Simulation summary

compound  symmetry  system  functional  result
AlGa2Li3O6  No. 12  -  PBE  electron effective mass m* 0.46 m0
Pd2GeSi  No. 31  (100) surface plane, 5.2 Å thick layer  PBEsol  mean nearest-neighbor separation 2.409 Å; height difference between the highest and lowest nuclei in the film 3.311 Å; shortest interatomic distance 2.368 Å